Computed values

Formula; Space group; System; Functional; Remark; Result; lab value
rocksalt GeS; Fm-3m; P = 2 GPa; r²SCAN; -; computed energy band gap 0.00 eV; GeS (phase not stated) at ambient pressure: band gap = 1.65 eV (indirect, bulk)
ScTiO3; Pm-3m; P = 4 GPa; GGA-PBE; -; density of states within about 0.2 eV of the Fermi energy 0.512 states/eV per atom; -
YAuH2O4; Pm; -; r²SCAN; doubtful: it includes the strain energy of another functional's geometry; enthalpy of formation -1.50 eV/atom; -
Pb3ZrHfSnO9; Pm; +1% [100] uniaxial strain; revPBE; -; hole effective mass m_h* harmonically averaged over directions 0.798 mₑ; -
ZrBr4; P2/c; -; HSE06@PBE; -; computed energy band gap 4.15 eV; -
Bi3SbSe6; -; sheet; rSCAN; -; computed energy band gap 0.96 eV; -
TiNbAlC; P-3m1; +1.5% biaxial strain parallel to (0001), zero out-of-plane strain; GGA-PBE; -; "density of states within about 0.2 eV of the Fermi energy 0.329 states/eV per atom; strain energy 7.517 meV atom⁻¹; average in-plane normal stress (+ tensile, − compressive) 5.529 GPa"; -
monoclinic NiP2; -; +1.6% biaxial strain parallel to (100), zero out-of-plane strain; HSEsol; doubtful: the k-points may have missed a band edge, or a crossing of bands; computed smallest direct gap 1.407 eV; unstrained NiP2 (C2/c): optical gap = 0.73 eV (298 K)
PrAlSn; I41md; biaxial ε_∥ = -3%, (001) plane; GGA-PBE; -; cell volume per atom 25.5 Å^3/atom; -
MgTiO3; I4/mcm; -; LDA; -; conduction-band effective mass 0.75 mₑ; -
BiTeCl; P63mc; biaxial ε_∥ = -0.8%, (0001) plane; r2SCAN+D3(BJ); -; cell volume per atom 32.6 Å^3/atom; -
Mn2SiO4; Fd-3m; -; GGA-PBEsol; not the ground state; "D_calc 4.628 g/cm^3; average nearest-neighbour interatomic distance 1.811 Å; cell parameter a 8.338 Å; mean distance d_avg of the 6 nearest atoms from the Mn site 2.166 Å"; Mn2SiO4 (tephroite, Pnma): density = 4.11 g/cm³
Mn3Co3AsSbP; P-6; P = 2.5 GPa; GGA-PBE; -; net magnetic moment μ 1.05 Bohr magnetons per atom; -
Ga2AlPAs2; P3m1; -; LDA; without LO-TO splitting; top zone-centre optical mode 419 cm-1; -
CoTiF6; Fm-3m; -1.5% biaxial strain in the (001) plane; HSE; not the ground state; net magnetic moment μ 0.38 Bohr magnetons per atom; -
trigonal Se; -; -; LDA; doubtful: it includes the strain energy of another functional's geometry; energy difference ΔE with respect to the P21/c phase -67.74 meV atom⁻¹; -